Computed values

- wurtzite GaN, Si_Ga–V_Ga pair, charge -1, C1 symmetry, local vibrational mode: the 5th highest of 6 found about its light atoms, in a phonon gap: r2SCAN meta-GGA (remark: its lab check passed, but had no case like this; the defect has a further local mode, which wasn't calculated) harm. freq. 410 cm^-1, harmonic frequency with the defect's ²⁸Si replaced by ³⁰Si 404 cm^-1
- amorphous In-Ga-Zn oxide (In:Ga:Zn = 1:1:4), Ga atom (bonded to 4 O; 3.69 Å from the defect) at an O vacancy (charge 0; the missing O was bonded to 1 In and 2 Zn; nearest metals Zn at 1.6 Å, Zn at 1.7 Å, In at 1.8 Å, Zn at 2.8 Å and In at 3.0 Å): r2SCAN meta-GGA (remark: such values missed their lab check; a learned potential made the glass) C_Q (e²qQ/h) of ⁷¹Ga 12.0 MHz, quadrupole asymmetry parameter η 0.20
- diamond cubic Si, C_Si–Cr_i pair, net spin 5 μB at charge +1 and 4 μB at charge 0, in a metastable form at charge +1: HSE06 + one-dimensional multiphonon theory (remark: the pair isn't bound at some charges; the carrier changes its orbital on the way; from an extrapolated curve; near or past the s-wave limit, so it only shows fast capture; such values missed their lab check badly, and real capture can be far faster) direct multiphonon electron capture cross-section at 300 K, charge state +1 6.8e-14 cm², direct multiphonon electron capture cross-section at 150 K, charge state +1 6.9e-14 cm², direct multiphonon electron capture cross-section at 450 K, charge state +1 5.4e-14 cm², direct multiphonon electron capture coefficient at 300 K for the defect in charge state +1 1.4e-06 cm³/s, local Arrhenius activation energy of the electron-capture cross-section σn at about 300 K, trap charge +1 before capture -0.01 eV
- antiparallel bilayer of Sb2Te3 sliding from AbCaB CbAcB to AbCaB AcBaC stacking, sites lettered from the bottom, anions in capitals: r2SCAN+rVV10 (remark: this method missed its lab check) width of a shear domain wall in the Frenkel–Kontorova model 3.64 nm
- reaction SiH3CH3* → CH3* + SiH3* on Si-terminated MnP-type RhSi(011) (axes b < a < c) precovered with 8.8 Cl per nm², 1.58 nm² cell: harmonic transition-state theory on r2SCAN+rVV10//rev-vdW-DF2 (remark: the same calculation in rev-vdW-DF2 missed its lab check on clean surfaces' barriers; the saddle has no imaginary mode on a rigid slab) log10 of the reverse rate constant in s⁻¹ at 300 °C, per site at unit coverages 1.5, log₁₀ of the reaction probability per gas-surface collision at 300 °C, without blocking by the layer -8.9
- the gas-phase protolysis Ti(N(CH3)2)3Cp + CH3OH → Ti(N(CH3)2)3(CH3O) + CpH: transition-state theory with Eckart tunneling on ωB97M-V//ωB97X-D3(BJ) (remark: this method missed its lab check on rates; part of the path wasn't followed, so the barrier may be higher) log10 P_rxn (per collision, T = 100 °C, high-pressure limit) -14.8, log10 P_rxn (per collision, T = 200 °C, high-pressure limit) -12.9, log10 P_rxn (per collision, T = 300 °C, high-pressure limit) -11.7, log10 P_rxn (per collision, T = 400 °C, high-pressure limit) -10.8
- bare cubic TaN(100), distorted, surface N atom (bonded to 5 Ta, and to Co of the adsorbate; 0.5 Å below the adsorbate-free surface's top heavy atom) beside intact adsorbed CoCp2, coverage 0.65 per nm²: r2SCAN ΔSCF on r2SCAN+rVV10 geometries (remark: its lab check passed, but had no case like this; the thin slab distorts; the surface is metastable, as it has a lower form; partly dissociated, with a bond stretched by over 18%; the slab is probably too thin, so it may be 0.4 eV off) BE(N 1s) relative to the Fermi edge with single-line experimental calibration 397.67 eV, N 1s core-level shift with respect to the substrate line -0.75 eV, initial-state term of ΔEB(N 1s) relative to the substrate line -0.73 eV, core-hole screening contribution to the N 1s BE shift relative to the substrate signal -0.02 eV
- α-cristobalite SiO2(101) surface with 4.9 single silanol groups per nm², band of the symmetric Si-C stretch of CH3 bonded to Si (one mode per cell) at the reacting site after the step O-H* + SiMe3(NMe2) → O-SiMe3* + HNMe2, 1.6 nm² cell: r2SCAN+rVV10 (remark: the product may have lower forms; less sure, as it couples to atoms that were held) contribution of the assigned motion to the band 74 %
- Si–Si bond scission by aqueous OH⁻ in SiF3-Si(GeH3)3 (SiGe cluster model), 3 further explicit waters, etchant at 1 mol/L, associative path: B3LYP-D4/C-PCM (remark: this method missed its lab check) Gibbs free energy increase at 25 °C between the two points that define the ωB97M-V barrier 74.0 kJ mol⁻¹
- tetragonal rutile O2Sn, point defect W_Sn, charge +1, spin 1/2, about D2h symmetry, nucleus: O with 3 Sn at 2.05 to 2.06 Å, 4.98 Å from the atom with the most spin, mean of 4 alike: PBEsol on HSE06 geometries (remark: sensitive to the k-mesh; rough, as it's sensitive to the k-mesh) isotropic ¹⁷O hyperfine constant A_iso -2.60 MHz, ¹⁷O dipolar hyperfine coupling T (A∥ = a_iso + 2T) -0.95 MHz
- tetragonal Hf0.5Zr0.5O2:Ga,P (P42/nmc, 3.12% Ga and 3.12% P relative to all cations), stress-free, one quasi-random Hf15Zr15GaPO64 cell: DFT (PBEsol) (remark: not checked against measurements; the tetragonal cell is distorted, and is tetragonal only on average) average high-frequency dielectric constant ε∞ 5.26
- a single Al adatom at a B step (with a triangular microfacet) of Au(111): r2SCAN+rVV10 (remark: this method missed its lab check on metal adatoms; the adatom is metastable, as it's lower once it enters or rearranges the surface) E_ads(step foot) relative to the gas-phase atom (negative = exothermic) -4.475 eV
- hexagonal Ti (space group #194), point defect P_i, under 1 bar each of PH3 and H2, if no compound forms: r2SCAN+rVV10 on rescaled r2SCAN geometries (remark: not checked against measurements; beyond the dilute limit, so only a formal value) log₁₀ ceq (dissolved P atoms per host atom, T = 100 °C) 18.8, log₁₀ ceq (dissolved P atoms per host atom, T = 400 °C) 10.6, log₁₀ ceq (dissolved P atoms per host atom, T = 800 °C) 7.0
- zinc-blende AsGa, point defect Co_i, charge +1, 2 unpaired electrons, no free-carrier scattering: r2SCAN + T-matrix and Boltzmann transport (remark: this method missed its lab check on dopants that give free carriers; the defect's scattering is probably a little low; leaves out scattering by the defect's spin or reorientation) threshold defect concentration (10% decrease in lattice thermal conductivity κ_lat, 300 K) 2.6e+19 per cm³, threshold defect concentration (50% decrease in lattice thermal conductivity κ_lat, 300 K) 3.9e+20 per cm³
- gamma-InSe, point defect Sn_Se, on the 3a site with 3 In neighbours at a mean 2.65 Å: HSE06 hybrid DFT (remark: a charge may not be stable) most positive stable charge 2 e
- InGaZnO4 (space group P2/m), Li on Zn's site next to Sn on Ga's site, Ga and Zn ordered in rows, charge +1, spin 1/2, about C1 symmetry, nucleus: Ga with 5 O at 1.85 to 2.12 Å, 1.97 Å from the atom with the most spin: PBEsol on HSE06 geometries (remark: the isotropic part lacks core polarization) isotropic hf interaction constant a of ⁶⁹Ga -48.2 MHz, b(⁶⁹Ga) (axial hf term, A∥ = a + 2b) -0.69 MHz
- OH⁻-mediated aqueous cleavage, with N(CH3)4⁺, of the Si-Si bond of SiF2-Si on a cage edge, in a ten-atom silicon cluster model capped with H mimicking a (100) face, 3 further explicit waters, etchant at 1 mol/L, its parts already together, associative path: r2SCAN-D4/SMD//B3LYP-D4 (remark: this method missed its lab check; rough, as its top isn't a saddle) activation free energy at 25 °C (largest rise from the reactants or any earlier minimum) 38.2 kJ mol⁻¹, log₁₀(k_TST/s⁻¹) per bond (25 °C, [preassociated etchant] = 1 M) 6.1
- β-N4Si3 (space group #176), point defect Rh_Si, charge -1, spin 1, about C1 symmetry, nucleus: Si with 4 N at 1.66 to 1.75 Å, 3.11 Å from the atom with the most spin: PBEsol on HSE06 geometries (remark: the isotropic part lacks core polarization) A_iso(²⁹Si) -9.37 MHz, anisotropic part b of the silicon-29 hyperfine interaction (where A∥ = a + 2b) 0.64 MHz
- rutile TiO2 (space group P42/mnm), Mg on Ti's site next to interstitial H, charge 0, spin 1/2, about C1 symmetry, nucleus: O with 3 Ti at 1.93 to 1.99 Å, 2.72 Å from the atom with the most spin: HSE06 hybrid DFT (remark: this charge is never the stable one) isotropic ¹⁷O hyperfine constant A_iso -7.97 MHz, ¹⁷O dipolar hyperfine coupling T (A∥ = a_iso + 2T) -5.49 MHz, nuclear quadrupole coupling constant of ¹⁷O 1.87 MHz, η 0.85, N↑ − N↓ in the atom's Voronoi cell 0.030 electrons, l = 0 projected spin population in the atom's PAW sphere 0.001 electrons
- amorphous In-Ga oxide (In:Ga = 3:1), In atom (neighbours O at 2.09, 2.11, 2.17 and 2.21 Å; H at 1.86 Å; nearest metal Ga at 3.40 Å; 1.86 Å from the defect) at an O vacancy with one H 2.6 Å away (charge 0; as H on metal; the missing O was bonded to 2 In and 1 Ga; the metals nearest to the vacant site are Ga at 1.9 Å, In at 2.3 Å, In at 2.3 Å, Ga at 3.0 Å and In at 3.4 Å): r2SCAN meta-GGA (remark: not checked against measurements; a learned potential made the glass; this method's Ga and In couplings were 30 to 70% too small in two measured radicals; the isotropic part lacks core polarization; this form is never the stable one in HSE06) isotropic hyperfine constant A_iso of ¹¹⁵In -131 MHz, A_min(¹¹⁵In) (hyperfine principal value of smallest magnitude) -119 MHz, intermediate-magnitude principal value of the ¹¹⁵In hyperfine tensor -135 MHz, largest-magnitude principal value of the ¹¹⁵In hyperfine tensor -138 MHz
- intermediate of the gas-phase ligand exchange PtH2(MeCp)(CH3) + AlH3 → PtH3(MeCp) + AlH2(CH3), singlet, with both the old and the new bonds: ωB97X-D3(BJ) entropy relative to the separated reactants at 298 K and 1 bar -146.0 J/(mol K), length of the additional Pt-Al bond between the two reactants 2.49 Å, Pt–Al Mayer BO (additional inter-reactant bond) 0.44, length of the additional H-Al bond between the two reactants 2.02 Å, H–Al Mayer BO (additional inter-reactant bond) 0.14, sum of Hirshfeld charges on the atoms of the first reactant 0.10 e
- sapphire (Al2O3), C_Al–Mg_Al pair, charge +2, spin 1, about C1 symmetry: HSE06 hybrid DFT total aluminum spin population -0.03 electrons, total carbon spin population 0.00 electrons, total magnesium spin population 0.00 electrons, total oxygen spin population 2.03 electrons
- an extra Ir atom in borosilicate glass with four B to 15 Si, charge -1, mean over cells' lowest sites: r2SCAN meta-GGA (remark: the glass is a bond-switching model) Bader charge of Ir -0.56 e, net magnetic moment (spin) 0.0 μ_B
- reaction in water with H2O2 and W(O)2(OH)(NHW(O)2(OH)) as reactants and W(O)2(OH)(NH2) and W(O)2(OH)(OOH) as products, undissociated molecules at 1 mol/L in pure water, no explicit solvent: r2SCAN-D4/SMD//B3LYP-D4 (remark: checked against only a few measurements) reaction free energy at 25 °C -47.6 kJ mol⁻¹